First-principles data

Compound & Space group & Theory & Result \\
\hline
MnRu$_{5}$ & P$\bar{6}$2m, no. 189 & r2SCAN & mean Bader charge (Mn) 0.67 e; mean Bader charge (Ru) -0.13 e \\
MgTi$_{4}$S$_{8}$ & R$\bar{3}$m, no. 166 & r2SCAN & mean Bader charge (Mg) 1.72 e; mean Bader charge (Ti) 1.80 e; mean Bader charge (S) -1.12 e \\
Rb$_{3}$Np$_{2}$PuSe$_{6}$ & C2/m, no. 12 & r2SCAN+rVV10 & mean Bader charge (Rb) 0.79 e; mean Bader charge (Np) 1.81 e; mean Bader charge (Pu) 1.73 e; mean Bader charge (Se) -1.28 e \\
C$_{12}$H$_{8}$Br$_{2}$FeN$_{4}$ & Pnnm, no. 58 & r2SCAN+rVV10 & mean Bader charge (Fe) 1.31 e; mean Bader charge (C) 0.36 e; mean Bader charge (N) -1.30 e; mean Bader charge (H) 0.11 e; mean Bader charge (Br) -0.64 e \\
Pt8AuB5 & C2/m & r2SCAN & mean Bader charge (Pt) -0.27 e; mean Bader charge (Au) -0.10 e; mean Bader charge (B) 0.45 e \\
Zr$_{2}$IrSi & Amm2, no. 38 & r2SCAN & mean Bader charge (Zr) 1.63 e; mean Bader charge (Ir) -2.10 e; mean Bader charge (Si) -1.16 e \\
C$_{13}$H$_{9}$AuCl$_{3}$N & P$\bar{1}$, no. 2 & r2SCAN+rVV10 & mean Bader charge (N) -1.24 e; mean Bader charge (H) 0.09 e; mean Bader charge (Au) 0.87 e; mean Bader charge (C) 0.06 e; mean Bader charge (Cl) -0.41 e \\
CaCo$_{4}$As$_{12}$ & Im$\bar{3}$, no. 204 & r2SCAN & mean Bader charge (Ca) 1.43 e; mean Bader charge (Co) 0.13 e; mean Bader charge (As) -0.16 e \\
Y$_{2}$(CN$_{2}$)NCl & Cmmm, no. 65 & r2SCAN & mean Bader charge (Y) 2.09 e; mean Bader charge (C) 1.80 e; mean Bader charge (N) -1.72 e; mean Bader charge (Cl) -0.82 e \\
Al2HfO5 & Cmcm & r2SCAN & mean Bader charge (Al) 2.59 e; mean Bader charge (Hf) 2.69 e; mean Bader charge (O) -1.57 e \\
KBiZn2Cl8 & R-3 & r2SCAN+rVV10 & mean Bader charge (K) 0.91 e; mean Bader charge (Bi) 1.79 e; mean Bader charge (Zn) 1.17 e; mean Bader charge (Cl) -0.63 e \\
Ca$_{2}$CuAu$_{2}$ & Immm, no. 71 & r2SCAN & mean Bader charge (Ca) 1.39 e; mean Bader charge (Cu) -0.25 e; mean Bader charge (Au) -1.27 e \\
Mg$_{6}$RuO$_{8}$ & Fm$\bar{3}$m, no. 225 & r2SCAN & mean Bader charge (Mg) 1.75 e; mean Bader charge (Ru) 1.72 e; mean Bader charge (O) -1.53 e \\
C$_{6}$H$_{6}$BFO$_{2}$ & P2$_{1}$/c, no. 14 & r2SCAN+rVV10 & mean Bader charge (C) -0.05 e; mean Bader charge (H) 0.26 e; mean Bader charge (B) 2.30 e; mean Bader charge (O) -1.44 e; mean Bader charge (F) -0.70 e \\
Bi$_{12}$NiO$_{20}$ & C2, no. 5 & r2SCAN+U & mean Bader charge (Bi) 1.89 e; mean Bader charge (Ni) 1.48 e; mean Bader charge (O) -1.21 e \\
BiMo$_{2}$O$_{7}$(O$_{3}$) & P2$_{1}$/m, no. 11 & r2SCAN+rVV10 & mean Bader charge (Bi) 2.15 e; mean Bader charge (Mo) 2.77 e; mean Bader charge (O) -0.77 e \\
YZrAu2 & Amm2 & r2SCAN & mean Bader charge (Y) 1.77 e; mean Bader charge (Zr) 1.68 e; mean Bader charge (Au) -1.72 e \\
BaPd$_{2}$PtAs$_{2}$ & I4/mmm, no. 139 & r2SCAN & mean Bader charge (Ba) 1.43 e; mean Bader charge (Pd) -0.20 e; mean Bader charge (Pt) -0.93 e; mean Bader charge (As) -0.05 e \\
Ba$_{3}$ZrRuO$_{7}$ & I4mm, no. 107 & r2SCAN & mean Bader charge (Ba) 1.56 e; mean Bader charge (Zr) 2.62 e; mean Bader charge (Ru) 1.79 e; mean Bader charge (O) -1.30 e \\
Sr$_{4}$Ca$_{4}$Mg & I4/mmm, no. 139 & r2SCAN & mean Bader charge (Sr) 0.87 e; mean Bader charge (Ca) -0.32 e; mean Bader charge (Mg) -2.18 e \\
Ba$_{12}$PdPt$_{5}$ & C2/m, no. 12 & r2SCAN+rVV10 & mean Bader charge (Ba) 0.86 e; mean Bader charge (Pd) -1.60 e; mean Bader charge (Pt) -1.75 e \\
CsK$_{3}$Mg$_{2}$Sn$_{2}$ & Pm, no. 6 & r2SCAN & mean Bader charge (Cs) 0.62 e; mean Bader charge (K) 0.74 e; mean Bader charge (Mg) 1.06 e; mean Bader charge (Sn) -2.48 e \\
Bi$_{2}$(SeO$_{3}$)$_{3}$ (bismuth selenite) & P2$_{1}$/c, no. 14 & r2SCAN & mean Bader charge (Bi) 2.09 e; mean Bader charge (Se) 2.06 e; mean Bader charge (O) -1.15 e \\
SrIrPtGe$_{2}$ & P4/nmm, no. 129 & r2SCAN & mean Bader charge (Sr) 1.42 e; mean Bader charge (Ir) -0.82 e; mean Bader charge (Pt) -1.24 e; mean Bader charge (Ge) 0.32 e \\
RaVF$_{6}$ & C2/m, no. 12 & r2SCAN+U & mean Bader charge (Ra) 1.82 e; mean Bader charge (V) 2.44 e; mean Bader charge (F) -0.71 e \\
Mn$_{4}$Fe$_{2}$Sb$_{3}$ & P$\bar{4}$m2, no. 115 & r2SCAN & mean Bader charge (Mn) 0.62 e; mean Bader charge (Fe) 0.08 e; mean Bader charge (Sb) -0.88 e \\
Ta5W4Fe & P4/mmm & r2SCAN & mean Bader charge (Ta) 0.72 e; mean Bader charge (W) -0.71 e; mean Bader charge (Fe) -0.74 e \\
TiPd$_{8}$Sb$_{2}$ & Immm, no. 71 & r2SCAN & mean Bader charge (Ti) 1.59 e; mean Bader charge (Pd) -0.34 e; mean Bader charge (Sb) 0.57 e \\
Ca$_{3}$PdSn$_{3}$Bi$_{2}$ & P$\bar{6}$2m, no. 189 & r2SCAN+rVV10 & mean Bader charge (Ca) 1.39 e; mean Bader charge (Pd) -0.97 e; mean Bader charge (Sn) -0.28 e; mean Bader charge (Bi) -1.19 e \\
RbCu$_{2}$HfCl$_{8}$ & P$\bar{1}$, no. 2 & r2SCAN+U+rVV10 & mean Bader charge (Rb) 0.89 e; mean Bader charge (Cu) 0.83 e; mean Bader charge (Hf) 2.50 e; mean Bader charge (Cl) -0.63 e \\
Rb$_{2}$Li$_{14}$Sn$_{3}$O$_{14}$ & Immm, no. 71 & r2SCAN & mean Bader charge (Rb) 0.82 e; mean Bader charge (Li) 0.88 e; mean Bader charge (Sn) 2.47 e; mean Bader charge (O) -1.52 e \\
MgV$_{4}$O$_{10}$·4H$_{2}$O & P$\bar{1}$, no. 2 & r2SCAN+U & mean Bader charge (Mg) 1.79 e; mean Bader charge (V) 2.22 e; mean Bader charge (O) -1.12 e; mean Bader charge (H) 0.63 e \\